Crystal & Symmetry & Functional & Remark & Formation energy referenced to the I4/mmm phases of MgLa2N2 and ZnLa2N2 [meV per atom] \\
\hline
La4ZnMgN4 & Cmmm & PET-OMAD-S (machine-learned potential) & doubtful: the cell and its end members may not have kept one structure & 13.24 \\